The (110) surface of Heusler VMn2Al [Fm-3m] (4.1 Å film) was studied in r²SCAN (remark: doubtful), where its total magnetic moment per atom equals 1.00 μB per atom.

Within GGA-PBEsol, the (112̄0) facet of CoPd [#187] (film 6.6 angstroms in thickness) is found to have a total magnetic moment per atom of 1.10 μB per atom.

Within LDA, an isolated sheet of CrFeBr₆ [#146] (N = 2 layers) (remark: not the ground state) is found to have a total magnetic moment per atom of 1.00 μB per atom.

Within GGA-PBE, MnZnS₂ [#123] is found to have a total magnetic moment per atom of 1.19 μB per atom.

Within GGA-PBEsol, MnFe₂ [#164] is found to have a total magnetic moment per atom of 1.62 μB per atom.

Within r²SCAN, RuCo [#166] (remark: not the ground state) is found to have a total magnetic moment per atom of 1.09 μB per atom.

Within GGA-PBEsol, LaNd₃Zr₄O₁₄ [#166] is found to have a total magnetic moment per atom of 0.41 μB per atom.

Within GGA-PBE, the (010) surface of Fe5Ni [Cmmm] (18.1 Å film) is found to have a total magnetic moment per atom of 2.29 μB per atom.

Within SCAN, α-cobalt [#194] is found to have a total magnetic moment per atom of 1.72 μB per atom. When it is measured, the saturation moment per atom is 1.7 μB (0 K).

Within GGA-PBE, a (101)-oriented film of CaCo₂As₂ (thickness ≈ 11 Å, indices referred to the ordered cell) is found to have a total magnetic moment per atom of 0.09 μB per atom.

The (010) facet of CoFe [#65] (film 16.0 angstroms in thickness) was studied in RPBE, where its total magnetic moment per atom equals 2.22 μB per atom.

Within GGA-PBEsol, the (101̄0) facet of MnPdGe [#189] (film 4.1 angstroms in thickness) is found to have a total magnetic moment per atom of 1.32 μB per atom.

bcc iron [#229] was studied in GGA-PBEsol, where its total magnetic moment per atom equals 2.19 μB per atom. Experimentally, Fe (Im-3m) has a saturation moment per atom of 2.18 μB (derived from measured magnetisation and density).

The (101̄0) facet of Fe₂Ni [#164] (film 16.8 angstroms in thickness) was studied in LDA (remark: doubtful), where its total magnetic moment per atom equals 1.77 μB per atom.

Within GGA-PBEsol, GdAlO₃ (gadolinium aluminate) [#12] is found to have a total magnetic moment per atom of 1.40 μB per atom.

The (110) facet of L10 CoNi (film 6.9 angstroms in thickness) was studied in r²SCAN, where its total magnetic moment per atom equals 1.32 μB per atom.

CoTaNbO₆ [#8] was studied in GGA-PBE, where its total magnetic moment per atom equals 0.33 μB per atom.

The (101̄0) facet of CoAg [#166] (film 5.5 angstroms in thickness) was studied in GGA-PBE, where its total magnetic moment per atom equals 0.89 μB per atom.

The (100) facet of TiVO₄ [#119] (film 5.7 angstroms in thickness) was studied in LDA, where its total magnetic moment per atom equals 0.13 μB per atom.

Within GGA-PBEsol, the (111) facet of L12 Ni₃Mn [#221] (film 8.1 angstroms in thickness) is found to have a total magnetic moment per atom of 1.29 μB per atom.

Within LDA, the (001) facet of beta-iron monoboride (film 4.0 angstroms in thickness) is found to have a total magnetic moment per atom of 0.97 μB per atom.

Within GGA-PBE, FeO (iron(II) oxide) [#131] (remark: not the ground state) is found to have a total magnetic moment per atom of 1.05 μB per atom.

Within vdW-DF, brucite-type H₂FeO₂ is found to have a total magnetic moment per atom of 0.80 μB per atom.

Co₅Pd₂ [#12] was studied in GGA-PBE, where its total magnetic moment per atom equals 1.33 μB per atom.

Fe2CoNi [Cmcm] was studied in GGA-PBEsol, where its total magnetic moment per atom equals 1.96 μB per atom.

The (100) facet of tetragonal strontium nickel tungstate (film 11.2 angstroms in thickness) was studied in GGA-PBE (remark: not the ground state), where its total magnetic moment per atom equals 0.20 μB per atom.

An isolated sheet of CrSiTe₃ (chromium silicon telluride) [#148] (N = 2 layers) was studied in rVV10, where its total magnetic moment per atom equals 0.60 μB per atom.

Within LDA, Cr₂TaNbSe₈ [#6] is found to have a total magnetic moment per atom of 0.40 μB per atom.

The (110) facet of CoNiCu [#107] (film 5.2 angstroms in thickness) was studied in GGA-PBE, where its total magnetic moment per atom equals 0.83 μB per atom.

Within r²SCAN, Na₄CuPdF₈ [#2] is found to have a total magnetic moment per atom of 0.07 μB per atom.

Pd2Ni3 [C2/m] was studied in GGA-PBEsol, where its total magnetic moment per atom equals 0.54 μB per atom.

The (001) facet of gamma-lithium iron(III) oxide [#141] (film 6.3 angstroms in thickness) was studied in GGA-PBE (remark: not the ground state), where its total magnetic moment per atom equals 1.01 μB per atom.